Formula, Method, Remark, Result
Mg on W's site in free-standing monolayer 2H-WS2, r2SCAN+rVV10, not checked against measurements, ΔH_f(q = 0) vs hcp Mg and bcc W 3.17 eV
Se-substitutional Pb in freestanding ML 2H-WSe2, rev-vdW-DF2, not checked against measurements, formation energy when neutral (from fcc Pb and solid Se) 2.90 eV
Mo-substitutional Nb in freestanding ML 2H-MoS2, r2SCAN+rVV10, "a lower bound, as the guest's own compounds aren't counted; not checked against measurements", "neutral defect formation energy (Mo-rich, Nb from bcc Nb) -0.38 eV; neutral defect formation energy (S-rich, Nb from bcc Nb) -3.16 eV"